Formula	Symmetry	Theory	Result	experiment
orthorhombic Ca2InAlS5	Cmc21	r²SCAN	Al quadrupolar coupling magnitude 4.88 MHz; position of the highest-frequency peak in the aluminum NQR spectrum 1.37 MHz	-
zinkosite (zinc sulfate)	-	r²SCAN	modulus of rigidity 39.0 GPa; Young's modulus E 101 GPa; Poisson's ratio σ 0.29; crystallographic density Dx 3.91 g/cm3; hydrostatic bulk modulus 77.1 GPa; universal anisotropy factor AU 0.32	density = 3.883 g/cm³ (zinkosite, 298 K)
triclinic C26H30N4S4	P-1	r²SCAN+rVV10	effective mass of electrons 4.30 m₀	-
Cs2RaP2O6	R-3m	r²SCAN	energy above the convex hull 12 meV atom⁻¹; E_coh 5.00 eV per atom; crystallographic density Dx 4.90 g/cm3; formation energy with SOC -2.575 eV per atom	-
monoclinic Mg3Si2	C2/c	r²SCAN	Bader partial charge averaged over Mg sites 1.55 e; Bader partial charge averaged over Si sites -2.33 e	-
Ti3Ga2N	P4132	r²SCAN	Vzz at the Ti nucleus 6.30 ×10²¹ V/m²; ηQ(Ti) 0.59; Ti quadrupolar coupling magnitude 37.6 MHz; position of the highest-frequency peak in the titanium NQR spectrum 7.77 MHz; Vzz at the Ga nucleus -5.89 ×10²¹ V/m²; ηQ(Ga) 0.00	-
rhombohedral Ag7MgF12	R-3	r²SCAN	ρ × λ (worst axis) 112 ×10⁻¹⁶ Ω m²; current spin polarisation P -100 %	-
YSc5In3	P63/mcm	r²SCAN	electronic DOS at the Fermi energy 0.89 per eV per atom	-
orthorhombic CsGaBr4 (cesium tetrabromogallate)	Pnma	r²SCAN+rVV10	Bader partial charge averaged over Cs sites 0.88 e; Bader partial charge averaged over Ga sites 1.41 e; Bader partial charge averaged over Br sites -0.57 e	-
monoclinic NiPd6Pt2	C2/m	r²SCAN	average volume per atom 14.7 A^3/atom	-
tetragonal V4CrMn3	P4/mmm	r²SCAN	bulk modulus K 100 GPa	-
monoclinic Mg2MnNbN4	P2/m	r²SCAN	Vzz at the Mn nucleus 2.95 ×10²¹ V/m²; ηQ(Mn) 0.20; Mn quadrupolar coupling magnitude 23.5 MHz; position of the highest-frequency peak in the manganese NQR spectrum 7.00 MHz; Vzz at the Nb nucleus -9.35 ×10²¹ V/m²; ηQ(Nb) 0.20	-